Calculated properties

We ran GGA-PBE on Cs2PbSnBrCl5 (P4/mmm) and found that its calculated band gap E$_{g}$ is 1.27 eV.
We ran GGA-PBEsol on orthorhombic Ti$_{3}$Ta$_{2}$Si$_{3}$ (Ama2, No. 40) and found that its DOS within ~0.4 eV of E$_{F}$ is 0.767 states/eV per atom.
When a neutral B self-interstitial in hexagonal boron nitride (P-6m2, No. 187) (48-atom supercell) is calculated with rVV10, the net spin magnetization integrated over the cell is 1 μ_B and the max. atomic spin moment m$_{s}$ is 0.158 μ_B.
When cubic silver monochloride (F-43m, No. 216) is calculated with PET-OMAD-S (machine-learned potential), the maximum zone-centre phonon frequency ω$_{max}$ of the modelled cell is 213.5 cm⁻¹.
When a neutral S antisite on the W site (site 2 of 3) in trigonal ordered W$_{0.75}$Mo$_{0.25}$STe (P3m1, No. 156) (36 atoms per supercell, pure elements as reference) is calculated with DFT-LDA (remark: doubtful: it includes the strain energy of another functional's geometry), the formation energy is 3.32 eV.
When the (10-10) surface of ZrTi (P-3m1) (5.3 Å film) is calculated with GGA-PBE (remark: doubtful: it includes the strain energy of another functional's geometry), the γ$_{surf}$ is 1.70 J/m2.
When the (110) surface of rutile TiO2 (P42/mnm) (9.7 Å film) is calculated with rVV10 (remark: doubtful: it includes the strain energy of another functional's geometry), the γ$_{surf}$ is 1.09 J/m2. Experiment gives TiO2 (rutile, P42/mnm) a mean surface energy of 2.2 J/m² (anhydrous surface).
We ran GGA-PBEsol on Ga substituting for Zn in MgZnSe2 (P3m1) (1 in 9) and found that its cell length a is 4.112 angstrom, its c-axis length is 6.705 angstrom, its mean dopant-site bond length (CN = 4) is 2.576 angstrom and its atomic volume change ΔΩ/Ω$_{0}$ is 1.220 %.
When a neutral Si antisite on the Cr site in a sheet of chromium silicon tritelluride (30 atoms per supercell, pure elements as reference) is calculated with GGA-PBE (remark: doubtful: it includes the strain energy of another functional's geometry), the formation energy is 0.92 eV.
We ran rev-vdW-DF2 on an ultrathin sheet of orthorhombic lead monoselenide (Cmcm, No. 63) (3 monolayers) and found that its ⟨d$_{NN}$⟩ is 2.836 angstrom, its height difference Δz between the highest and lowest atoms is 14.84 angstrom and its mean interlayer distance is 5.997 angstrom.
When the (100) facet of tetragonal HfVSi (P4/nmm, No. 129) (slab thickness = 5.4 Å) is calculated with r2SCAN meta-GGA, the ⟨d$_{NN}$⟩ is 2.562 angstrom, the slab thickness d between the centres of the outermost atoms is 3.726 angstrom and the minimum nearest-neighbour distance is 2.488 angstrom.
We ran GGA-PBEsol on the (001) facet of monoclinic GaAlS$_{3}$ (C2/m, No. 12) (slab thickness = 20.6 Å) (remark: doubtful: it includes the strain energy of another functional's geometry) and found that its γ$_{surf}$ is 0.69 J/m2.
When a neutral Se antisite on the W site in trigonal ordered W$_{0.5}$Mo$_{0.5}$S$_{0.5}$Se$_{1.5}$ (P3m1, No. 156) (24 atoms per supercell, pure elements as reference) is calculated with SevenNet-0 (machine-learned potential) (remark: doubtful: it includes the strain energy of another functional's geometry), the formation energy is 4.08 eV.
When a sheet of BiSbSe2Te (R3m) (1 layer) is calculated with r²SCAN+D3(BJ), the energy of cleavage is 0.33 J/m2.
When the (100) facet of orthorhombic IrNiSi$_{2}$ (Pmn2$_{1}$, No. 31) (slab thickness = 3.5 Å) is calculated with vdW-DF-C09, the calculated band gap E$_{g}$ is 0.00 eV.
We ran GGA-PBEsol on a (100) surface slab of CdAl$_{2}$ (~7 Å slab cut parallel to the {110} planes of the cubic parent structure) and found that its cell length a is 4.171 angstrom, its unit-cell parameter b is 9.150 angstrom, its ⟨d$_{NN}$⟩ is 2.770 angstrom and its height difference Δz between the highest and lowest atoms is 5.796 angstrom.
We ran GGA-PBEsol on monoclinic Si$_{4}$C$_{3}$Sn (Pm, No. 6) and found that its DOS within ~0.4 eV of E$_{F}$ is 0.249 states/eV per atom.
When Al4Se3S (P3m1) is calculated with HSE06@PBE, the calculated largest energy gap near the Fermi level is 1.886 eV and the calculated highest occupied to lowest unoccupied eigenvalue gap is 1.886 eV.
When the (11-20) facet of trigonal SnSi$_{2}$Ge$_{3}$ (P3m1, No. 156) (H-terminated 4.1 Å slab) is calculated with GGA-PBE, the electron affinity is 2.94 eV.
When the (11-20) facet of hexagonal CaCuP (P6$_{3}$/mmc, No. 194) (slab thickness = 4.0 Å) is calculated with GGA-PBE, the electron affinity is 2.89 eV.
We ran HSE06@PBE on the (110) facet of thortveitite-type indium pyrosilicate (slab thickness = 10.5 Å) and found that its ionisation energy is 8.65 eV.
When the (110) facet of tetragonal ordered KCl$_{0.5}$Br$_{0.5}$ (P4/mmm, No. 123) (slab thickness = 6.6 Å) is calculated with HSE06@PBE, the electron affinity is 1.31 eV.
When triclinic ordered Hf$_{0.5}$Zr$_{0.5}$Br$_{3.5}$Cl$_{0.5}$ (P1, No. 1) is calculated with PBE+D3(BJ) (remark: doubtful), the electron effective mass m* is 4.75 m₀.
When monoclinic Ru$_{3}$IrO$_{8}$ (P2/m, No. 10) is calculated with GGA-PBEsol, the average volume per atom is 10.4 Å^3/atom.
We ran GGA-PBEsol on the (10-10) facet of rhombohedral LiCd (R-3m, No. 166) (slab thickness = 6.1 Å) and found that its ⟨d$_{NN}$⟩ is 2.902 angstrom, its slab thickness d between the centres of the outermost atoms is 5.170 angstrom and its minimum nearest-neighbour distance is 2.859 angstrom.
We ran GGA-PBE on triclinic CaMgGe$_{4}$O$_{10}$ (P1, No. 1) and found that its enthalpy of mixing ΔH$_{mix}$ from the P-1 end members CaGe$_{2}$O$_{5}$ and MgGe$_{2}$O$_{5}$ is 15.74 meV/atom.
We ran PBE+D3(BJ) on As substituting for S (next to 3 Mo) in W3MoS2Se6 (P3m1) (1 in 6) and found that its cell length a is 3.257 angstrom, its c-axis length is 25.06 angstrom, its mean dopant-site bond length (CN = 3) is 2.526 angstrom and its atomic volume change ΔΩ/Ω$_{0}$ is -0.010 %.
When Sc2TaNbO8 (P2) is calculated with GGA-PBEsol, the electron effective mass m* is 1.98 m₀.
We ran GGA-PBE on the (11-20) facet of rhombohedral germanium(II) telluride (slab thickness = 12.5 Å) (remark: doubtful: it includes the strain energy of another functional's geometry) and found that its γ$_{surf}$ is 0.18 J/m2.
We ran GGA-PBE on tetragonal ordered Zr$_{0.5}$Ti$_{0.5}$O$_{2}$ (I-4m2, No. 119) and found that its cell length a is 3.915 angstrom and its c-axis length is 10.23 angstrom.
When Os substituting for Ru in LiRuN (P63mc) (under +1.6% of biaxial strain in the (0001) plane (on the ordered crystal's own axes), 1 in 8) is calculated with r2SCAN meta-GGA (remark: doubtful: it includes the strain energy of another functional's geometry), the substitution energy E$_{sub}$ is 0.69 eV.
When monoclinic SiGe$_{2}$N$_{4}$ (P2$_{1}$/m, No. 11) is calculated with DFT-LDA, the electron effective mass m* is 0.41 m₀.